Computed values

| Crystal | Space group | System | measured | Theory | Result |
|---|---|---|---|---|---|
| rhombohedral Rb3Bi2Br9 | R3, rhombohedral | - | Rb3Bi2Br9 (orthorhombic, Pnma): band gap = 2.62 eV | DFT-HSE06 | calculated band gap 4.2 eV |
| cubic ReO2 | Fm-3m, cubic | - | - | DFT-PBE | bulk modulus 313 GPa |
| trigonal Bi4FeSe4 | P-3m1, trigonal | - | - | DFT-r2SCAN | density 7.57 g/cm³; cohesive energy 2.90 eV/atom; states at Fermi level 0.138 per eV per atom |
| orthorhombic KBiHfS4 | Pmma, orthorhombic | - | - | r2SCAN+rVV10 | density 4.63 g/cm³; cohesive energy 4.51 eV/atom |
| cubic CsKSnI | F-43m, cubic | - | - | r2SCAN+rVV10 | volume 49 Å³ per atom |
| orthorhombic K2PdP2 | Cmcm, orthorhombic | - | density = 3.142 g/cm³ (K2PdAs2 type, X-ray) | r2SCAN+rVV10 | density 3.41 g/cm³; cohesive energy 3.10 eV/atom; states at Fermi level 0.526 per eV per atom |
| tetragonal CsSr2Cr2F11 | I4/mmm, tetragonal | - | - | r2SCAN+U | calculated least direct gap 4.10 eV |
| trigonal RuOs8Pd | P3m1, trigonal | spin-restricted | - | DFT-r2SCAN | density 20.42 g/cm³; cohesive energy 7.50 eV/atom; states at Fermi level 0.61 per eV per atom |